Simulation summary

When tetragonal Pd4MgBa2Ge3 (#115) is calculated with r²SCAN, the plasma frequency is 4.00 eV, the rms Fermi velocity is 4.76 ×10⁵ m/s, the resistivity times mean free path is 15.6 ×10⁻¹⁶ Ω m², the lowest plasma frequency is 3.06 eV, the highest plasma frequency is 4.40 eV and the resistivity times mean free path along best axis is 12.9 ×10⁻¹⁶ Ω m².